Q: What does r²SCAN give for Nb5NiAuAl [Fmmm]?
A: The V/N is 16.8 Å³/atom.

Q: What does r2SCAN+rVV10 give for CuAgRb2Br6 [I4/mmm]?
A: The density ρ is 4.79 g cm⁻³, the E_compound − E_competing phases is -2 meV per atom, the energy of cohesion is 2.84 eV per atom and the DOS at E_F is 0.23 per eV per atom.

Q: What does HSE06 give for Sr2BaB2N4 [I4/mmm]?
A: The theoretical smallest direct band-gap energy E_g,dir is 3.08 eV.

Q: What does r²SCAN give for Rh2MgO6 [P42/mnm]?
A: The ΔH_f is -1.20 eV per atom.

Task: estimate the r2SCAN+U result for TlCr3O8 [C2/m].
Answer: density ρ 4.44 g cm⁻³ and E_compound − E_competing phases -12 meV per atom

Task: estimate the r²SCAN result for InEu2C [Cmcm].
Answer: density ρ 7.39 g cm⁻³, E_compound − E_competing phases 307 meV per atom, energy of cohesion 3.69 eV per atom and DOS at E_F 0.91 per eV per atom

Q: What does r2SCAN+rVV10 give for In2AgAsTe2 [I-4m2]?
A: The modulus of rigidity (G) is 17 GPa and the Young's modulus of elasticity is 45 GPa.

Q: What does r²SCAN give for Pt2Li3Sb2 [I-42d] (NM calculation)?
A: The V/N is 17.1 Å³/atom.

Q: What does r²SCAN give for Bi4Cd3Ba2 [Cmce]?
A: The density ρ is 8.28 g cm⁻³, the E_compound − E_competing phases is 14 meV per atom, the energy of cohesion is 2.41 eV per atom and the DOS at E_F is 0.33 per eV per atom.

Task: estimate the r2SCAN+U result for FeSb2O6 [P-31m].
Answer: ΔH_f -1.61 eV per atom

Task: estimate the r2SCAN+rVV10 result for AlNi2NaO6 [Cm] (NM calculation).
Answer: theoretical smallest direct band-gap energy E_g,dir 1.45 eV

Task: estimate the r²SCAN result for Mn2MgCaGe2 [P4mm].
Answer: V/N 19.6 Å³/atom

Q: What does r2SCAN+U give for CrK2F5 [P4/mmm]?
A: The ΔH_f is -3.11 eV per atom.

Task: estimate the PBEsol result for Cr2Cs3F12 [R3m].
Answer: density ρ 3.53 g cm⁻³ and DOS at E_F 1.79 per eV per atom

Task: estimate the r2SCAN+rVV10 result for TeO2 [Ama2].
Answer: magnetic moment per atom 0.00 Bohr magnetons per atom

Task: estimate the r2SCAN linear response, Monte Carlo result for MnCoS2 [Pna21] (transition: Curie).
Answer: Curie temperature from linear response 375 K

Task: estimate the r²SCAN result for Rh3Sm7 [P63mc].
Answer: ΔH_f -0.58 eV per atom

Q: What does r2SCAN+rVV10 give for Zn4CsP3 [P4/mmm]?
A: The density ρ is 4.82 g cm⁻³, the E_compound − E_competing phases is -50 meV per atom and the energy of cohesion is 2.69 eV per atom.

Task: estimate the r²SCAN result for Zn2Mn2KAs3 [Pmma].
Answer: ΔH_f -0.48 eV per atom

Q: What does HSE06 give for PbGeBr6 [R-3]?
A: The theoretical electronic band gap is 1.82 eV.

Task: estimate the r2SCANh result for Al3AgS5 [P3m1].
Answer: ΔH_f -1.01 eV per atom

Q: What does PBEsol+DMFT at 600 K with a fixed double counting, paramagnetic give for CoHfSi [Pnma]?
A: The paramagnetic DMFT band gap is 0.0 eV, the m*/m_band (DMFT) is 1.2, the Sommerfeld coefficient γ per formula unit from DMFT is 7.2 mJ/(mol K²), the largest equal-time local moment along one axis in DMFT is 1.41 μB and the largest screened local moment along one axis from paramagnetic DMFT is 0.2 μB.

Q: What does r²SCAN give for TcMgO3 [R-3]?
A: The maximum magnetic moment on an individual atom is 1.66 μB and the magnetic polarization J is 0.00 T.

Q: What does PBE give for Nb5Ba2O9 [P4/mmm]?
A: The ΔH_f is -2.56 eV per atom.

Task: estimate the r²SCAN result for Fe2ZrH4 [I41/a].
Answer: maximum magnetic moment on an individual atom 2.50 μB, magnetic polarization J 1.14 T, absolute spin polarisation at the Fermi level 41 % and magnetic energy difference ΔE = E_other − E_FM (lowest-energy other order) 129 meV per magnetic atom

Task: estimate the PBE result for HgKP [P63/mmc].
Answer: ΔH_f -0.31 eV per atom

Q: What does r²SCAN give for GaMnTi [P-62m]?
A: The density ρ is 6.22 g cm⁻³, the energy of cohesion is 3.98 eV per atom and the DOS at E_F is 0.607 per eV per atom.

Task: estimate the r2SCAN+rVV10 result for Cr2SeSI2 [Imm2].
Answer: conduction-band-edge exchange splitting ΔE_ex 0.72 eV

Q: What does PBE give for Cr3GeN [P-421m]?
A: The ΔH_f is -0.25 eV per atom.

Task: estimate the r²SCAN result for SnGa2Hf2 [Fdd2].
Answer: ΔH_f -0.38 eV per atom

Task: estimate the r²SCAN result for trigonal LiKSO4.
Answer: density ρ 2.40 g cm⁻³, E_compound − E_competing phases -8 meV per atom and energy of cohesion 4.45 eV per atom
In experiments on LiKSO4 (P63), the density is 2.393 g/cm³.

Task: estimate the r2SCAN+rVV10 result for MgCs2I4 [I4/mmm].
Answer: magnetic moment per atom 0.00 Bohr magnetons per atom